## RhCo4 [I4/mmm], (110) surface, 5.4 Å film
DFT (PBEsol) results
average DOS within approximately ±0.2 eV of the Fermi level: 1.534 states/eV per atom
spin polarization near the Fermi level: -61.71 %
max. atomic spin moment ms: 1.950 Bohr magnetons

## titanite-type CaGe2O5 [C2/c], Ga substituting for Ge (6-fold site), 1 in 8
DD-PBE0 results
total spin moment ms of the cell: 1 Bohr magnetons

## Sn₂Al₃ZnCa₃ [P6̄2m], (101̄0)-oriented surface, 6.3 Å thick
DFT (PBEsol) results
specific surface energy: 0.91 J m-2

## Zn₂HgS₂Te [Imm2], (100)-oriented surface, 6.0 Å thick
hybrid DFT (HSE06) results
calculated energy gap: 2.48 eV

## BaGe₆ [P2₁/m], Sr_Ba, 1/4 substitution
DFT (r2SCAN) results
average DOS within approximately ±0.4 eV of the Fermi level: 0.286 states/eV per atom

## Au2Al [Pnma], (001) surface, 13.3 Å film
DFT (LDA) results
calculated energy gap: 0.00 eV
measured: bulk Au2Al (phase not stated): band gap 0 eV (metallic, no gap)

## chalcopyrite ZnGeSb₂
PET-OMat-S (machine-learned potential) results
mean atomic volume: 29.6 Å³/atom

## α-UB₂C, (001)-oriented surface, 12.2 Å thick
DFT (PBEsol) results
calculated energy gap: 0.00 eV
measured: bulk UB2C (β, rhombohedral, R-3m): band gap 0 eV (a metal, no gap)

## BiZn₃Pd₁₂ [P4/mmm], V_Pd[0] (site 2 of 5), pure-element reservoirs, 32-atom supercell
PET-OMat-S (machine-learned potential) results
E_form: 0.67 eV

## Al₅PtMg [P4/mmm]
optB88-vdW results
average DOS within approximately ±0.4 eV of the Fermi level: 0.336 states/eV per atom

## SnZn₃Pt₄Ca₂ [P4̄m2], V_Ca[0], simulation box of 30 atoms
DFT (r2SCAN) results
average displacement of first-nearest-neighbor atoms away from the defect site: 0.004 Å
displacement d_max of the most displaced host atom: 0.127 Å

## Y₂Ge₃N₄O₃ [P4̄2₁m], (100)-oriented surface, 11.7 Å thick
hybrid DFT (HSE06) results
specific surface energy: 1.85 J m-2

## TlCl₂Br [Cm], nanosheet, 2L
PET-OMat-S+D3(BJ) (machine-learned potential) results
energy of cleavage: 0.19 J m-2

## BiMnS₂Cl [Pnma]
hybrid DFT (HSE06) results
remark: not the ground state
calculated energy gap: 2.35 eV

## Ba2CN2BrI [Cm], neutral N-on-Br antisite, 28-atom cell
DFT (r2SCAN) results
total spin moment ms of the cell: 2 Bohr magnetons
max. atomic spin moment ms: 1.803 Bohr magnetons

## CaAlSiH [P3m1], (11-20) surface, 6.2 Å film
hybrid DFT (HSE06) results
distance between the top and bottom atomic planes of the slab: 5.880 Å
closest atom–atom distance: 1.661 Å

## BiZnFr, (112̄0) thin film, approximately 9 Å thick, with As on the outermost Bi sites
DFT (PBEsol) results
mean nearest-neighbour distance: 2.807 Å
vertical height h between the lowest and highest atoms: 7.512 Å
distance from a substituent to the closest unsubstituted atom of the slab: 2.308 Å

## Ag₂Co₄NbTi [P4̄m2], W_Nb, 1/4 substitution
PET-OMat-S (machine-learned potential) results
substitution energy: 1.01 eV

## InAl5Sb6 [Pm], neutral Sb vacancy (site 6 of 6), 48-atom cell
r2SCAN+rVV10 results
remark: doubtful: the moment doesn't fit the electron count, so bands are partly filled on this k-mesh
total spin moment ms of the cell: 0.501 Bohr magnetons
max. atomic spin moment ms: 0.080 Bohr magnetons

## CaPt4Ag [F-43m], Cd substituting for Ag, 1 in 8
DFT (r2SCAN) results
remark: doubtful
average DOS within approximately ±0.4 eV of the Fermi level: 0.502 states/eV per atom

## Ba8LaYO10 [P4]
SevenNet-0 (machine-learned potential) results
bulk modulus K: 59 GPa

## Ir2CoZn, (100) film, about 9 Å thick, with Fe for the outermost Co
DFT (PBEsol) results
remark: doubtful
workfunction: 5.11 eV

## MoTaS₃Se [Pmc2₁], nanosheet, number of layers: 1
rVV10 results
average DOS within approximately ±0.2 eV of the Fermi level: 0.459 states/eV per atom

## Pd₂Ta [Immm], Sn_Ta, 1/9 substitution
BEEF-vdW results
average DOS within approximately ±0.4 eV of the Fermi level: 0.627 states/eV per atom